Calculated properties

r2SCAN+rVV10 run on monoclinic NaPS2 in Cc finished: mass per unit volume = 2.20 g/cm³, E_hull (compound itself excluded from the hull) = 82 meV atom⁻¹, cohesive energy = 3.43 eV atom⁻¹
r2SCAN+rVV10 run on trigonal I6InNb3Te2 in P3m1 finished: mass per unit volume = 5.33 g/cm³, E_hull (compound itself excluded from the hull) = 137 meV atom⁻¹, cohesive energy = 3.55 eV atom⁻¹
r2SCAN meta-GGA run on Tl4Pb2Bi in Immm finished: mass per unit volume = 11.04 g/cm³, E_hull (compound itself excluded from the hull) = 31 meV atom⁻¹, cohesive energy = 2.32 eV atom⁻¹, density of states at the Fermi energy = 0.49 per eV per atom
r2SCAN meta-GGA run on tetragonal Ge8Ir8Nb3Ta3V2 in P-4 finished: mass per unit volume = 12.05 g/cm³, E_hull (compound itself excluded from the hull) = 8 meV atom⁻¹, cohesive energy = 6.52 eV atom⁻¹
r2SCAN meta-GGA run on monoclinic Ge4O3S5 in P2 finished: mass per unit volume = 3.28 g/cm³, E_hull (compound itself excluded from the hull) = 88 meV atom⁻¹, cohesive energy = 4.08 eV atom⁻¹
r2SCAN meta-GGA run on tetragonal zirconium niobium nitride (ZrNbN) in P4/mmm finished: mass per unit volume = 7.70 g/cm³, E_hull (compound itself excluded from the hull) = 15 meV atom⁻¹, cohesive energy = 6.92 eV atom⁻¹, density of states at the Fermi energy = 0.57 per eV per atom
r2SCAN meta-GGA run on hexagonal hafnium titanium tantalum nitride (HfTi2TaN4) in P63/mmc finished: mass per unit volume = 10.30 g/cm³, E_hull (compound itself excluded from the hull) = 68 meV atom⁻¹, cohesive energy = 7.08 eV atom⁻¹, density of states at the Fermi energy = 0.46 per eV per atom
r2SCAN+rVV10 run on cubic CoSSb in P213 finished: mass per unit volume = 7.21 g/cm³, E_hull (compound itself excluded from the hull) = 17 meV atom⁻¹, cohesive energy = 4.01 eV atom⁻¹ [observed: density 7.08 g/cm³ (ullmannite type, high-pressure modification, 298 K, X-ray density)]
r2SCAN meta-GGA run on rhombohedral Li-Co-Ga compound Li4CoGa2 in R-3m, treated as non-magnetic finished: mass per unit volume = 3.86 g/cm³, cohesive energy = 2.53 eV atom⁻¹, density of states at the Fermi energy = 0.454 per eV per atom
r2SCAN meta-GGA run on monoclinic AlBiGaO6Y in P21 finished: mass per unit volume = 7.45 g/cm³, E_hull (compound itself excluded from the hull) = 68 meV atom⁻¹, cohesive energy = 5.61 eV atom⁻¹
r2SCAN+rVV10 run on tetragonal Ru-In-Ga compound RuInGa2 in P42nm finished: mass per unit volume = 7.70 g/cm³, cohesive energy = 4.14 eV atom⁻¹
r2SCAN+rVV10 run on cubic Ba-Au-Bi compound Ba2AuBi in Fm-3m finished: mass per unit volume = 7.97 g/cm³, E_hull (compound itself excluded from the hull) = 24 meV atom⁻¹, cohesive energy = 3.73 eV atom⁻¹
r2SCAN meta-GGA run on BHf2Te MAX phase finished: mass per unit volume = 11.00 g/cm³, E_hull (compound itself excluded from the hull) = -27 meV atom⁻¹, cohesive energy = 6.16 eV atom⁻¹, density of states at the Fermi energy = 0.47 per eV per atom
r2SCAN+rVV10 run on cubic cesium bismuth telluride (Cs3BiTe3) in P213 finished: mass per unit volume = 4.78 g/cm³, E_hull (compound itself excluded from the hull) = -22 meV atom⁻¹, cohesive energy = 2.76 eV atom⁻¹
r2SCAN meta-GGA run on tetragonal Al2S3 finished: mass per unit volume = 2.69 g/cm³, E_hull (compound itself excluded from the hull) = -68 meV atom⁻¹, cohesive energy = 4.45 eV atom⁻¹ [observed: Al2S3 (P61): cohesive energy 4.59 eV per atom (heats of formation); Al2S3 (wurtzite, P63mc): density 2.55 g/cm³]
r2SCAN meta-GGA run on cubic thulium zirconium nitride (TmZr6N8) in Fm-3m finished: mass per unit volume = 7.19 g/cm³, E_hull (compound itself excluded from the hull) = 107 meV atom⁻¹, density of states at the Fermi energy = 0.15 per eV per atom